DFT results

[r2SCAN+rVV10] amorphous SiBCN with 8% H (modelled as Si28B24N54C8H10), reaction B-C + H2 → B-H + H-C of one molecule with one B-C bond, at one 1.57 Å bond picked as typical, with the attacked B bonded to 2 N and 1 C, and the leaving C to 2 B and 2 Si at angles of 108°, 113° and 114° to the bond, with the molecule beside it, before it reacts (remark: the glass is a bond-switching model): net atomic charge on the attacked B (Bader) = 2.14 e, Bader charge on the leaving C atom = -2.71 e, atoms-in-molecules (AIM) net charge of the molecule's attacking hydrogen = -0.02 e, Bader charge of the transferred hydrogen = -0.01 e